Simulation summary

DD-PBE0 on HSE06 geometries predicts that B_Al–Va_Al in wurtzite AlN (space group P6_3mc) (charge -1, spin 1, about C1 symmetry, nucleus: Al with 4 N at 1.87 to 1.95 Å, 1.95 Å from the atom with the most spin) (remark: the isotropic part lacks core polarization) has an isotropic ²⁷Al hyperfine coupling a of -12.5 MHz and an axial ²⁷Al hyperfine coupling b (A∥ = a + 2b) of 0.40 MHz. DFT-HSE06 gives Ca_Al–Va_O in alpha-Al2O3 (charge 0, spin 1/2, about C1 symmetry, nucleus: Al with 5 O at 1.76 to 1.98 Å, 3.79 Å from the atom with the most spin) (remark: the isotropic part lacks core polarization) an isotropic ²⁷Al hyperfine coupling a of 30.1 MHz and an axial ²⁷Al hyperfine coupling b (A∥ = a + 2b) of 5.06 MHz.